DFT results

N_O in amorphous In-Ga oxide (In:Ga = 1:1) (at an O site originally bonded to Ga at 1.84 Å, Ga at 1.85 Å, In at 2.18 Å) was studied in HSE06 (relaxed in HSE06) (remark: a learned potential made the glass; not checked against measurements, and a related check on crystals missed; the RPA puts such levels lower in energy; one site in one model), where its (-1/+1) CTL below the CBM equals 1.34 eV.